tetragonal Zr₄VIrGa₂ in I4/mmm; SevenNet-0 (machine-learned potential); second-order elastic constant C44: 38.83 GPa; ω_max(Γ) of the simulation cell: 192.4 cm^-1; Poisson's ratio (Hill): 0.398; speed of sound (longitudinal, polycrystalline): 4.437 km s⁻¹; polycrystalline transverse sound velocity: 1.825 km s⁻¹; θD^el: 232.1 K